Calculated properties

| Crystal | Symmetry | System | Method | Remark | Result |
|---|---|---|---|---|---|
| monoclinic HfO2 | P2_1/c | point defect Re_Hf, net spin moment: 2 μB for charge -1, 3 μB for charge -2 | DD-r²SCAN | a lower electronic state was found; one charge is never the lowest (negative U); the spin is unsure; the host also self-traps holes; such values missed their lab check | vertical emission energy for recombination of a valence band hole with the defect in charge state -2 3.30 eV |
| α-quartz SiO2 | - | point defect K_i, total magnetization (μB): 1 for q = 0, 0 for q = -1, metastable minimum for q = 0 | hybrid DFT (HSE06) | one charge is never the lowest (negative U); such energies were too low in their lab check | vertical transition energy for radiative electron capture, initial charge state 0 0.51 eV; vertical defect-to-conduction-band transition energy, initial charge -1 4.93 eV; vertical emission energy for recombination of a valence band hole with the defect in charge state -1 2.90 eV; vertical photoionization energy for hole emission from charge state 0 7.31 eV |
| A-type La2O3 | - | point defect V_O, O site type: 4 × La at mean 2.39 Å, spin polarization 1 μB at q = -1 and 2 μB at q = -2, metastable minimum used for q = -1 | DD-r²SCAN | one charge is never the lowest (negative U); the spin is unsure; the host also self-traps holes; such values missed their lab check | vertical emission energy for recombination of a valence band hole with the defect in charge state -2 4.44 eV; vertical photoionization energy for hole emission from charge state -1 6.03 eV |
| 4H-SiC | P63mc | B on Si's site next to a vacancy of Si, on the hexagonal site of Si and the hexagonal site of Si, net spin 2 μB at charge -1 and 3 μB at charge -2, in a metastable form at charge -1 | hybrid DFT (HSE06) | may be a broken-symmetry spin state; the spin is unsure; the pair isn't bound at some charges; such energies were too low in their lab check | vertical transition energy for radiative electron capture, initial charge state -1 1.15 eV; vertical defect-to-conduction-band transition energy, initial charge -2 1.61 eV; vertical emission energy for recombination of a valence band hole with the defect in charge state -2 1.53 eV; vertical photoionization energy for hole emission from charge state -1 1.99 eV |